Computed values

Within vdW-DF, PtCu3 (Pm-3m) (-1% biaxial strain in the (110) plane) (remark: doubtful) is found to have a mean Fermi velocity of 5.933 10⁵ m/s.

ordered Ba₁.₅Sr₀.₅GeO₃ (P3̄m1) ((101̄0) biaxial strain, ε = -1%) was studied in rMS-RPBEl (remark: doubtful), where its mean electron effective mass equals 1.26 electron masses.

Within PBEsol+SOC, CuP₂U (I4/mmm) (remark: doubtful) is found to have a density of states within about 0.2 eV of the Fermi level of 1.366 states/eV per atom, a largest spin moment on one atom of 1.059 μB and a largest orbital moment on one atom, in size of 1.223 μB.

BiCu₂In (Pmm2) was studied in DFT (PBEsol), where its formation energy equals 0.25 eV per atom.

Sr6FeCoC8 (P-1) was studied in HSE06 hybrid DFT (remark: doubtful), where its formation energy equals 0.07 eV per atom.

CGe (P6₃/mmc) (ε_[0001] = -2.4%, uniaxial) was studied in r2SCAN+rVV10 (remark: without LO-TO splitting), where its highest zone-center phonon frequency equals 869 cm⁻¹.

Within r2SCAN+D4, C₁₆H₂Br₂F₁₀N₄ (P1̄) (pressurized to 4 GPa) is found to have a hole mass (harmonic mean over directions) of 2.063 m_e.

Within r2SCAN meta-GGA, HfPt₂Y (P4/mmm) is found to have a formation energy of -1.20 eV per atom.

Within B3LYP+SOC, C₂F₃N (P2₁/c) (pressurized to 1.5 GPa) is found to have a theoretical smallest direct gap of 8.861 eV.

Within HISS, ordered CoNiGe₀.₅Si₀.₅ (P4mm) is found to have a net magnetic moment of 0.60 μB per atom.

CaO₃Zn₂ (Immm) was studied in r2SCAN meta-GGA, where its theoretical smallest direct gap equals 2.542 eV.

Co₂La₂Mg (Cmmm) was studied in r2SCAN meta-GGA (remark: doubtful: it includes the strain energy of another functional's geometry), where its formation energy equals -0.03 eV per atom.

Mo2WN (P63/mmc) was studied in SevenNet-0 (machine-learned potential), where its bulk modulus equals 270 GPa.

Within HSE06+D3, C₁₆H₈F₆O₆S₂ (P1̄) (pressurized to 1.5 GPa) (remark: doubtful) is found to have a hole mass (harmonic mean over directions) of 2.313 m_e.

Within HSE06 hybrid DFT, ZrPdNiAl (P-6m2) is found to have a theoretical band gap of 0.00 eV.

Within r2SCAN+rVV10, Ge4Zn2O4Br3Cl (P1) is found to have a volume of 18.4 Å³ per atom.

Within DFT (PBEsol), Ni₃Pd₃V₂ (Fmmm) (fixed V₂Pd₃Au₃ cell) is found to have a longitudinal speed of sound in a polycrystal of 4.000 km/s, a transverse speed of sound in a polycrystal of 2.473 km/s and an elastic Debye temperature of 327.3 K.

Br₆CaRbSb (P3̄1m) was studied in DFT (PBEsol), where its mean electron effective mass equals 1.03 electron masses.

GeHfN₈Si₄ (Pm) was studied in WC, where its hole mass (harmonic mean over directions) equals 1.190 m_e.

Within DFT (PBEsol), Mg₂Y₃ (P4/mmm) (pressurized to 6 GPa) is found to have a volume of 24.4 Å³ per atom.

Co₂Ni₅Pt₅ (C2/m) was studied in r2SCAN meta-GGA, where its theoretical band gap equals 0.00 eV.

InPb₃Pd₂ (Fmm2) was studied in r2SCAN meta-GGA, where its formation energy equals -0.27 eV per atom.

Within optPBE-vdW, Sc₃Tl (Pm3̄m) (remark: without LO-TO splitting) is found to have a highest zone-center phonon frequency of 217 cm⁻¹.

CaNiO₃ (Pm3̄m) was studied in HSE06 hybrid DFT (remark: doubtful), where its volume equals 10.2 Å³ per atom.

Within DFT-LDA, Hg₆SSe₂Te₃ (Pmm2) is found to have a volume of 30.4 Å³ per atom.

Within HSE06 hybrid DFT, wolframite InO₄Ta (P2/c) is found to have a theoretical band gap of 5.30 eV.

HfSn2Se6 (R-3) (-2% biaxial strain in the (0001) plane) was studied in HSE06+D3, where its lattice constant a equals 6.454 Å, its lattice constant c equals 19.45 Å, its density equals 6.317 g/cm³, its mean distance to the nearest neighbour equals 2.674 Å, its shortest distance from Sn to its first shell of neighbours equals 2.680 Å and its longest distance from Sn to its first shell of neighbours equals 2.681 Å.

Br₆PdSr (R3̄) (ε_[11̄00] = +1%, uniaxial) was studied in DFT-LDA, where its theoretical smallest direct gap equals 0.710 eV.

Within SevenNet-0 (machine-learned potential), AsHgSb (P3m1) (remark: doubtful: it includes the strain energy of another functional's geometry) is found to have an energy relative to the R3m structure of 14.32 meV/atom.

Au₄Ca₂GaGe₃ (P4̄m2) (ε_[001] = +0.5%, uniaxial) was studied in TPSS, where its density of states within about 0.2 eV of the Fermi level equals 0.406 states/eV per atom.

CrCsS₇Sb₂ (C2) (parallel spin configuration) was studied in DFT (PBEsol), where its lattice constant a equals 9.351 Å, its lattice constant b equals 10.16 Å, its lattice constant c equals 6.888 Å, its density equals 3.348 g/cm³ and its mean distance to the nearest neighbour equals 2.467 Å.

Ge₃S₄Te₂ (P3m1) ((0001) biaxial strain, ε = -0.5%) was studied in HSE06+D3(BJ), where its theoretical band gap equals 0.00 eV.